Computed values

The band of the O-C stretch of CH2 bonded to C and O (mixed with the C-C stretch of CH3 bonded to C; one mode per cell) at the reacting site after the step O-H* + SiMe3(OEt) → O-SiMe2(OEt)* + CH4 on α-cristobalite SiO2(101) with 4.9 single silanols per nm² (1.6 nm² cell) was studied in r2SCAN+rVV10 (remark: the product may have lower forms), where its average interatomic distance in the bonds that stretch equals 1.449 angstrom, its bond-parallel Cartesian force constant k_∥ between the two bonded atoms equals 16.4 eV/Å² and its portion of the band attributable to the stated motion equals 56 %.